Calculated properties

[DFT-LDA] Sc2In2YAlN6 (Cm): CBM effective mass = 0.31 m_e
[DFT (PBEsol)] Ge2CO6 (C222): CBM effective mass = 0.47 m_e